Computed values

We ran MS2 on Cu4Mg2PtRh (space group I4/mmm) and found that its mean density of states in a window of roughly ±0.2 eV centred on E_F is 0.310 states/eV per atom.